First-principles data

amorphous HfO2 with 6.7 OH per nm², reaction HfCl4 → HfCl3* + Cl* at a full inhibitor layer of (dimethylamino)trimethylsilane (bound by SiMe3(NMe2) + H* → SiC3H9* + C2H7N; 2.5 per nm²), 1.19 nm² cell; r2SCAN+rVV10 (remark: not checked against measurements; a higher saddle may lie on the way; from a constrained structure, not a true saddle; one patch of a glass that a learned potential made); transition-state energy relative to the separated reactants -1.05 eV; activation energy from the adsorbed state 0.22 eV; E<sub>TS</sub>(inhibited) − E<sub>TS</sub>(uninhibited), each at its best site 1.22 eV
In-Ga-Zn oxide (amorphous, 10:1:1 metal atomic ratio), In atom (bonded to 6 O; 3.86 Å from the defect) at an O vacancy (charge 0; the missing O was bonded to 3 In; nearest metals In at 1.5 Å, In at 1.9 Å, In at 2.6 Å, In at 3.0 Å and In at 3.5 Å); r2SCAN (remark: not checked against measurements; a learned potential made the glass; with the core hole its sign may differ); In 1s binding energy shift in the initial-state approximation, relative to the In mean in the pristine film -0.22 eV; initial-state contribution to the In 1s binding energy shift, referenced to the same atom with no defect present 0.15 eV
4H-SiC, Si–vacancy defect pair (SiC–VC), 4H polytype, charge -1, spin 1/2, on the quasi-cubic site of C and the quasi-cubic site of C, about C1 symmetry, nucleus: Si with 3 C at 1.90 to 1.96 Å, 2.89 Å from the atom with the most spin; DD-PBE0 on HSE06 geometries (remark: the isotropic part lacks core polarization); isotropic part of the ²⁹Si hyperfine tensor -283 MHz; anisotropic ²⁹Si hyperfine constant b (A∥ = a + 2b) -20.6 MHz
Os (P6<sub>3</sub>/mmc), freestanding [10-10]-oriented nanowire, 0.55 nm in diameter,, 8 atoms per unit cell; r2SCAN (remark: not checked against measurements; magnetic here, unlike the bulk, perhaps spuriously); energy per atom relative to the bulk crystal at 0 K 2.490 eV/atom; surface excess energy based on nominal area at 0 K 3.90 J/m²
breakdown of CH<sub>3</sub>NC(CH<sub>3</sub>)NC already adsorbed on Al/Rh-terminated RhAl(110) into CH<sub>3</sub>CNCH<sub>3</sub>* and CN*; r2SCAN+rVV10//rev-vdW-DF2 (remark: the same calculation in rev-vdW-DF2 missed its lab check); E<sub>a</sub> from the adsorbed reactant 0.64 eV
near-interface Si dangling bond backed by three N, Si<sub>3</sub>N<sub>4</sub> on the polar faces of GaN, 5.1 Å into the amorphous Si3N4 from interface 2, the N face, (000-1), of GaN against Si3N4, total charge 0, reaction: Si-H + HF → Si-F + H2; HISS (remark: one path at one site in one model; not checked against measurements); activation energy of the forward reaction 1.88 eV; backward barrier 0.85 eV; ΔE<sub>rxn</sub> 1.03 eV
one additional Al atom in an amorphous SiO<sub>2</sub> network carrying one OH group per six Si atoms, in charge state +2, E<sub>F</sub> = (E<sub>VBM</sub> + E<sub>CBM</sub>)/2, averaged over the most favourable site per cell; HSE06 on r2SCAN geometries (remark: not checked against measurements; the glass is a bond-switching model); solution energy relative to a free Al atom -1.88 eV
InGaZnO<sub>4</sub> (P2/m), Al–O defect pair (Al<sub>Ga</sub>–O<sub>i</sub>), ordered cation distribution, stable (not metastable) configuration for each charge state; DD-r2SCAN (remark: not checked against measurements); defect relaxation volume in charge state +2 at E<sub>F</sub> = E<sub>VBM</sub> 12.2 Å³; relaxation volume (charge state +2, electron reservoir at the CBM) 19.6 Å³; ∂E^f/∂ε<sub>biax</sub>, (001) plane, tensile ε > 0, q = +2, E<sub>F</sub> = VBM 48 meV/%; linear coefficient of E<sub>f</sub>(ε) for uniaxial stress in the [100] direction, ε > 0 in tension, charge state +2, ε<sub>F</sub> at the VBM -86 meV/%
isolated system of one neutral sodium atom and one neutral cobalt atom, lowest electronic state found, head-on collision, vs. center-of-mass energy; scalar-relativistic r2SCAN (remark: not checked against measurements); closest-approach distance at 300 eV 0.617 angstrom; closest-approach distance at 1000 eV 0.4175 angstrom; closest-approach distance at 3000 eV 0.2737 angstrom
capture of a free electron by vapor-phase C<sub>3</sub>F<sub>3</sub> with dissociation to CF<sub>2</sub>⁻ + C<sub>2</sub>F, parent molecule: trifluoropropargyl radical; r2SCAN-D4//ωB97X-D3(BJ) (remark: not checked against measurements); thermodynamic energy threshold E<sub>thr</sub> at 0 K 4.00 eV
bare W(110), reaction HfCp(NMe2)3 → Hf(C5H5)(NMe2)2* + NMe2* (HfCp(NMe2)3 = (cyclopentadienyl)tris(dimethylamido)hafnium) at a full inhibitor layer of trimethylamine (bound by NMe3 → C3H8N* + ½ H2; 3.4 per nm²), less one molecule per cell,, 1.48 nm² cell; optB88-vdW//r2SCAN+rVV10 (remark: not checked against measurements; from a constrained structure, not a true saddle; the inhibitors move aside, over an unknown barrier); transition-state energy relative to the separated reactants 2.34 eV; activation energy from the adsorbed state 3.56 eV; E<sub>TS</sub>(inhibited) − E<sub>TS</sub>(uninhibited), each at its best site 4.58 eV
Y-substituted InGaZnO<sub>4</sub> (R3m, 25% of the Zn sublattice, 3.1×10²¹ cm⁻³), periodically doped crystal, Ga and Zn segregated by layer, neutral dopants, cell held at the pristine r2SCAN size and shape, no spin-orbit interaction; r2SCAN (remark: not checked against measurements); Fermi energy measured from the bottom of the conduction band 1.926 eV
gas-phase ion-pair formation e⁻ + ReO(NMe2) → Re(NMe2)⁺ + O⁻ + e⁻; B2GP-PLYP-D3(BJ)//ωB97X-D3(BJ) (remark: not checked against measurements; a ground state's spin is unsure); thermodynamic energy threshold E<sub>thr</sub> at 0 K 12.51 eV
a-Si<sub>3</sub>N<sub>4</sub> surface bearing 4.3 NH<sub>2</sub> groups and 4.3 NH groups per nm², reaction [C5H7O2]* + RuCpEt(CO)2 → [C5H7O2]Ru(C5H5)Et(CO)* + CO (RuCpEt(CO)2 = dicarbonyl(cyclopentadienyl)(ethyl)ruthenium) at a full inhibitor layer of acetylacetone (enol) (bound by Hacac + NH2* → C5H7O2* + NH3; 3.4 per nm²), at a gas pressure of 10 Pa, in a 1.16 nm² simulation cell; transition-state theory on r2SCAN+rVV10 (remark: not checked against measurements; an unconfirmed saddle; its edge-sharing tetrahedra may be unusually reactive; one patch of a glass that a learned potential made; the slab has a lower form; with estimated vibrations); k<sub>B</sub> T² d ln k/dT for the reaction from the adsorbed state at 250 °C 2.22 eV; log₁₀ of the Arrhenius prefactor for the surface reaction starting from the adsorbed state, in s⁻¹, at 250 °C 11.4; lg(k/s⁻¹) for the reaction starting from the adsorbed state, 250 °C -10.1; log10 of the back-reaction rate constant in s⁻¹ at 250 °C 9.2; log10 of the reaction probability at 250 °C -22.7
w-AlN:Ga with Ga at 16.7% of cation sites, σ = 0, monodomain, single SQS configuration, Al<sub>40</sub>Ga<sub>8</sub>N<sub>48</sub>; r2SCAN+rVV10 (remark: this method missed its lab check); piezoelectric strain constant d<sub>33</sub> 4.4 pm/V; piezoelectric strain constant d<sub>31</sub> -1.9 pm/V; piezoelectric strain constant d<sub>15</sub> -2.8 pm/V; effective piezoelectric coefficient d33,f of a clamped film along c 3.39 pm/V
elementary step MoOBr* + * → MoO* + Br* on Mo(110); RPBE//rev-vdW-DF2 (remark: this method puts whole depositions too far uphill); energy of reaction with all species adsorbed separately 0.20 eV
dissociative electron ionisation of an isolated C<sub>2</sub>F<sub>5</sub>Cl molecule into CF<sub>3</sub>CFCl⁺, atomic fluorine and 2 outgoing electrons, parent molecule: chloropentafluoroethane; B2GP-PLYP-D3(BJ)//ωB97X-D3(BJ) (remark: this method's mean absolute error is over its lab check's limit); thermodynamic energy threshold E<sub>thr</sub> at 0 K 13.80 eV
bcc Mo(110) / one sheet of graphene / bcc Mo(110) junction, bottom to top, 6:8:6 surface-cell match, max strain 2.3%, close-packed rows of each layer rotated 7° then 7° from the layer below, zigzag rows for the sheet; r2SCAN+rVV10 (remark: the same calculation in r2SCAN missed its lab check; an idealized interface; a layer is distorted or partly rebuilt); work of adhesion (between the graphene and the upper Mo) 1.46 J/m²
InP (F-43m), inclusion of four hexagonally stacked layers on (111), both faces together, repeated every 55 Å; r2SCAN (remark: not checked against measurements; a shift away from the gap comes only from the repetition); computed bandgap narrowing -0.002 eV; VBM shift relative to the perfect crystal 0.019 eV; ΔE<sub>c</sub> relative to the perfect crystal (positive = higher in energy) 0.021 eV
decomposition step of surface-bound cyclic C(CH<sub>2</sub>)CHCHCHCH to cyclic C(CH)CHCHCHCH plus adsorbed H on Rh(211); rev-vdW-DF2 (remark: this method missed its lab check); E<sub>a</sub> from the adsorbed reactant 0.77 eV; saddle-point energy with respect to the gaseous reactant -2.95 eV
the gas-phase dissociative ionization e⁻ + NiPr → (CH3)2CN + H⁺ + 2 e⁻, parent molecule: isopropylnitrene; PBE0-D3(BJ)//ωB97X-D3(BJ) (remark: not checked against measurements); thermodynamic energy threshold E<sub>thr</sub> at 0 K 14.81 eV
gaseous SiBr3N(CH3)2, 10 Pa in 100 Pa N<sub>2</sub>; unimolecular rate theory on CCSD(T)//PBE0-D3(BJ) (remark: the same calculation in ωB97M-V missed its lab check on main-group rates); log k upper limit (base 10, k in s⁻¹) for total one-step unimolecular decomposition at 100 °C -30.8; log k upper limit (base 10, k in s⁻¹) for total one-step unimolecular decomposition at 200 °C -20.6; log k upper limit (base 10, k in s⁻¹) for total one-step unimolecular decomposition at 300 °C -13.6; log k upper limit (base 10, k in s⁻¹) for total one-step unimolecular decomposition at 400 °C -8.7; lower bound on the temperature at which the total one-step unimolecular decomposition rate reaches 0.01 s⁻¹ 610 °C
gas-phase reaction TaF(OH)4 → Ta(OH)4 + F; PBE0-D3(BJ); BDE_298 585.0 kJ/mol; entropy of reaction, ΔS<sub>rxn</sub> (T = 298 K, P = 1 bar) 157 J/(mol K)
anatase TiO<sub>2</sub> co-doped with 1 Y and 1 Sb on Ti sites per 8 formula units, most stable arrangement identified, P1 cell fully relaxed at 0 GPa, ideal anatase axis convention with a ≤ b; PBEsol on r2SCAN+rVV10 geometries (remark: not checked against measurements); mean Z*<sub>aa</sub>(Ti) 5.95 e; average Born dynamical charge of Ti along b 6.06 e; average c-axis Born charge of titanium 5.12 e; mean Z*<sub>aa</sub>(Y) 3.77 e; average Born dynamical charge of Y along b 4.18 e; average c-axis Born charge of yttrium 4.27 e
amorphous Al2O3 with 7.2 OH per nm², In atom (bonded to 3 Cl, and to 3 O of the surface) of intact adsorbed InCl3, coverage 0.90 per nm²; PBEsol ΔSCF on r2SCAN+rVV10 geometries (remark: its lab check passed, but had no case like this; one small patch, and a learned potential made the glass; the surface is metastable, as it has a lower form; its calibration, in a metal, may not carry over; a bond of the surface opens); In 3d5/2 core-electron binding energy (CEBE) from the adsorbate-free substrate's vacuum level on a scale anchored to one measured line 450.23 eV
wurtzite ZnO (P63mc), interstitial Ti; DD-RSH-CAM (remark: this charge state isn't settled); d<sub>min</sub>(Ti–O), q = +4 1.79 angstrom; d<sub>min</sub>(Ti–O), q = +3 1.86 angstrom
gaseous SiF3(NHtBu), name: (tert-butylamino)trifluorosilane; B2GP-PLYP-D3(BJ)//ωB97X-D3(BJ) (remark: not checked against measurements); vertical IP 9.85 eV; AIE 9.21 eV
aluminum (110) surface, bare before adsorption, with 2.2 × 10¹⁴ F atoms/cm² adsorbed, 0.90 nm² slab cell; r2SCAN+rVV10; broken back-bond count per simulation cell 0.0
SiI3N(C(CH3)(NCH3))(CH3) adsorbed on Si-terminated CoSi2(111); rev-vdW-DF2 (remark: a lower, chelated state may have been missed); shortest interfacial N–Si bond, adsorbate N to surface Si 1.95 angstrom; longest carbon-nitrogen bond length in the adsorbate 1.48 angstrom; length of the C–C bond in the adsorbed state 1.48 angstrom; internal N-Si bond length of the adsorbate 1.76 angstrom; longest silicon-iodine bond length in the adsorbate 2.48 angstrom
Langmuir–Hinshelwood step TaI* + H* → Ta* + HI* on Si-terminated TaSi<sub>2</sub>(10-12); harmonic transition-state theory on rev-vdW-DF2 (remark: this method missed its lab check on barriers); log10 of the forward rate coefficient in s⁻¹ per surface site at 200 °C, for unit coverages of the reactants -15.2; log10 of the forward rate coefficient in s⁻¹ per surface site at 300 °C, for unit coverages of the reactants -10.2; log10 of the forward rate coefficient in s⁻¹ per surface site at 400 °C, for unit coverages of the reactants -6.7; log10 of the reverse rate coefficient in s⁻¹ per surface site at 300 °C, for unit coverages of the reacting species 12.0
decomposition of chemisorbed or physisorbed CH<sub>3</sub>N to surface-bound CH<sub>2</sub>N and H on Al/Co-terminated CoAl(110); rev-vdW-DF2 (remark: this method missed its lab check); E<sub>a</sub> from the adsorbed reactant 0.37 eV
amorphous SiO2 with 4.1 OH per nm², reaction [C4H9O3P]H* + Hf(OtBu)4 → [C4H9O3P]Hf(OtBu)3* + tBuOH (Hf(OtBu)4 = tetrakis(tert-butoxo)hafnium) at a full inhibitor layer of butylphosphonic acid (bound by BuPO3H2 + OH* → PC4H10O3* + H2O; 3.4 per nm²), 1.45 nm² cell; rev-vdW-DF2//r2SCAN+rVV10 (remark: not checked against measurements; a chelated product may be lower; one patch of a glass that a learned potential made; the slab has a lower form); reaction energy before product desorption, relative to the separated reactants -0.23 eV; reaction energy from the separated reactants to the separated products -0.74 eV